DFT results

Q: What does HISS give for L21 NbRu₂Al (+1.5% uniaxial strain along [111]) (remark: doubtful)?
A: The computed energy band gap is 0.52 eV.

Task: estimate the optPBE-vdW result for layered LiNbO₂ (+3% uniaxial strain along [11-20]).
Answer: computed energy band gap 1.34 eV

Task: estimate the HSE06 result for TiNbRu (space group I4mm).
Answer: computed energy band gap 0.00 eV

Q: What does HSE06 give for orthorhombic Ba₂SrNa (space group Pmmm) (remark: doubtful: it relaxed to a cell whose proportions differ from the given one's by over 8%)?
A: The computed energy band gap is 0.00 eV.

Task: estimate the HSE06 result for rhombohedral CGeSi₈ (space group R3m).
Answer: computed energy band gap 0.00 eV

Q: What does SG4 give for orthorhombic La₄NiGa₃ (space group Pmm2)?
A: The computed energy band gap is 0.00 eV.

Q: What does HSE06 give for rhombohedral ordered Ga₀.₅Al₀.₅N (space group R3m) (+2% biaxial strain in the (0001) plane)?
A: The computed energy band gap is 3.80 eV.

Task: estimate the LAK result for H3SBr (space group R3m).
Answer: computed energy band gap 5.09 eV

Q: What does LDA give for triclinic ordered ScTe₀.₅Se₁.₅ (space group P1) (-4.5% biaxial strain in the (010) plane, other dimensions held)?
A: The computed energy band gap is 0.00 eV.

Task: estimate the HSE06 result for orthorhombic TaAlSn (space group Imma).
Answer: computed energy band gap 0.00 eV

Q: What does evGW0@r2SCAN give for monoclinic RbSnS₂F (space group P2₁/m)?
A: The computed energy band gap is 3.90 eV.

Q: What does LAK give for cubic Mg₂AuAg (space group Fm-3m) (started as I4/mmm)?
A: The computed energy band gap is 0.00 eV.

Task: estimate the PBEsol0 result for In3GaP2As2 (space group P3m1).
Answer: computed energy band gap 1.33 eV

Task: estimate the HSE06 result for cubic HgNi (space group Pm-3m) (-0.75% biaxial strain in the (001) plane).
Answer: computed energy band gap 0.00 eV

Task: estimate the LDA (VWN) result for SrPdAu4 (space group P-6m2).
Answer: computed energy band gap 0.00 eV

Q: What does LDA give for EuGe2-type BaSi₂?
A: The computed energy band gap is 0.00 eV.
Experimentally, BaSi2 (orthorhombic, BaSi2 type, Pnma) has a band gap of 1.3 eV (300 K, indirect; one of two listed values).